one excess Bi atom in hydrogenated a-SiN at 20 at.% H, charge +2 e, most stable site in each amorphous cell, cell-averaged | r2SCAN (remark: this method missed its lab check; the glass is a bond-switching model; the guest binds to a flaw of the glass in some cells) | first-neighbour distance of the Bi atom: 2.34 Å